Simulation summary

* amorphous InGaZnO4 of low density (5.53 g/cm³), Ga atom (neighbours O at 1.82, 1.84 and 1.87 Å; H at 1.62 Å; nearest metal Ga at 3.06 Å; 1.62 Å from the defect) at an O vacancy holding two H (charge +2; as one H on metal and a hydroxyl; the missing O was bonded to 3 In and 1 Ga; nearest metals Ga at 1.9 Å, In at 2.3 Å, In at 2.4 Å, In at 2.6 Å and In at 3.5 Å): r2SCAN (remark: such values missed their lab check; a learned potential made the glass; includes a lasting rearrangement of the glass) quadrupole coupling C_Q of ⁷¹Ga 7.5 MHz, field-gradient asymmetry η 0.52